1. heavily doped BP (F-43m) with 1.56% substitution of P by Si ([Si] = 6.7×10²⁰ cm⁻³), neutral dopant in a -43m configuration, repeated periodically, cell clamped at the dopant-free r2SCAN lattice: r2SCAN meta-GGA (remark: not checked against measurements) average Si nearest-neighbor distance 2.009 Å, off-centre displacement of silicon 0.00 Å, ⟨d_NN⟩ of the replaced atom in the pure host 1.964 Å